Relaxed structures from a DFT study of Pb on Al's site in InAl3As4 (P-43m)

They can include metastable forms and reference structures, such as a clean host or a free molecule. Learned potentials proposed many of the starting structures, and made any amorphous part.

A periodic cell (Al17As24In6Pb, charge -1), relaxed in DD-RSH-CAM:
48
Lattice="-5.7807 -5.7807 5.7807 -5.7807 5.7807 5.7807 -5.7807 0 -11.5614" pbc="T T T"
As -7.292 -1.508 -10.036
As -10.074 -1.567 -7.221
As -7.404 1.362 -7.187
Al -8.576 -2.939 -5.801
In -5.763 -0.04 -5.77
Al -8.707 2.842 -5.789
As -9.761 -4.562 -4.482
As -10.059 1.477 -4.257
As -7.265 -1.528 -4.246
Pb -11.522 -2.853 -3.067
Al -5.771 -2.894 -2.86
Al -8.607 0.027 -2.864
Al -2.864 -0.023 -2.876
Al -11.532 2.887 -2.911
As -13.017 1.498 -1.565
As -7.264 -4.296 -1.498
As -4.27 -1.504 -1.488
As -7.232 1.542 -1.516
As -10.027 4.265 -1.522
As -9.847 -1.376 -1.337
Al -8.591 -2.888 0.047
In -11.561 0.004 0.01
In -5.799 -0.017 0.006
Al -8.664 2.883 -0.011
As -9.995 -4.32 1.487
As -13.013 -1.609 1.458
As -10.071 1.537 1.509
As -4.278 1.469 1.505
As -7.274 4.28 1.478
As -7.279 -1.479 1.579
Al -11.513 -2.936 2.822
Al -5.785 2.879 2.84
Al -14.331 -0.098 2.874
Al -2.944 -0.06 2.932
Al -8.685 0.043 2.895
Al -5.83 -2.865 2.959
As -10.091 -1.508 4.191
As -4.285 4.226 4.227
As -7.31 -4.282 4.317
As -7.285 1.553 4.255
Al -8.77 -2.875 5.737
In -5.776 5.715 5.747
In -11.518 -0.004 5.778
In -5.806 0.024 5.758
Al -8.673 2.894 5.801
As -7.623 -1.253 7.066
As -10.133 1.591 7.311
Al -8.774 0.078 8.67
